Calculated properties

bare Si(100), with buckled dimers (p(2×2)), one impact of a neutral 50 eV Ar atom, incident at 55° from the normal, on a line that passes 0.80 Å from Si at the top and 1.31 Å from Si 1.4 Å below the top, slab at 0 K
functional: r2SCAN+rVV10 on r2SCAN geometries
remark: not checked against measurements; one trajectory, not a mean
lasting energy change (of the relaxed slab and whatever left it, at rest, over the untouched slab and the free projectile): 5.53 eV